First-principles data

Calculations on AlBAs2 (space group P-4m2) ((001) biaxial strain, ε = -1%) with PBEsol yield a theoretical direct gap Eg,dir of 0.588 eV.
Calculations on Pt3Zn intermetallic (space group I4/mmm) with HISS+SOC yield a theoretical energy band gap of 0.0 eV.